Q: What does PBEsol ΔSCF on r²SCAN+rVV10 geometries give for a Cl atom (in Cl2HSi; bonded to Si, and to Al of the surface) of reacted SiHCl3 (split into Cl2HSi (on Al) and Cl (on Al)) on bare Al(111) (coverage 0.91 per nm²) (remark: its lab check passed, but had no case like this; other products may be lower)?
A: The core-level Cl 2p3/2 binding energy (from the Fermi level, calibrated to one measured line) is 199.44 eV.

Q: What does r²SCAN ΔSCF on r²SCAN+rVV10 geometries give for a Cl atom (bonded to Cl, and to O of the surface) of intact adsorbed Cl2 on hydroxylated wurtzite ZnO(0001), with 5.6 bridging OH per nm² (coverage 0.92 per nm²) (remark: its lab check passed, but had no case like this; the slab has an unscreened polarization field; partly dissociated, with a bond stretched by over 18%; the slab's own field lowers the top's lines by roughly 0.2 eV against the substrate's; at best metastable, as a reacted form is lower; a bond of the surface opens; less sure, as electrons probably drifted into a level that the hole pulls down)?
A: The core-level Cl 2p3/2 binding energy (from the vacuum level of the adsorbate-free surface, calibrated to one measured line) is 203.59 eV.

Q: What does PBEsol ΔSCF on r²SCAN+rVV10 geometries give for a Cl atom (in Cl3H2NW; bonded to W; one of 3 alike) of the adsorbed product of the step O-WCl4* + NH3 → O-WCl3(NH2)* + HCl (earlier: WCl5 binds at O-H and loses Cl as HCl) on OH-terminated α-cristobalite SiO2(101) bearing 4.9 single Si–OH groups per square nanometer (coverage = 0.61/nm2) (remark: its lab check passed, but had no case like this; the product may have lower forms)?
A: The core-level Cl 2p3/2 binding energy (from the vacuum level of the adsorbate-free surface, calibrated to one measured line) is 204.37 eV.